Calculated properties

formula; system; theory; remark; share of the named motion in the band [%]
amorphous SiO2 surface model (OH coverage = 4.1 nm⁻²); "band of the bend of OH bonded to Si (mixed with the Si-O stretch of OH bonded to Si; the lower in wavenumber of 2 such; one mode per cell) at the reacting site before the step O-H* + O-SiCl3* → (O)2SiCl2* + HCl (earlier: SiCl4 binds at O-H and loses Cl as HCl), cell area 1.5 nm²"; r2SCAN+rVV10; one small patch, and a learned potential made the glass; 49
clean, 2×1-reconstructed (001) face of silicon; "band of the Si-Sn stretch of SnH3 bonded to Si (mixed with the motion of the slab's own bonds; one mode per cell) at the reacting site after the step SnH4(g) → SnH3* + H* (at the two atoms of one dimer (bare Si and bare Si)), cell area 2.4 nm²"; r2SCAN+rVV10; "the product may have lower forms; less sure, as it couples to atoms that were held"; 34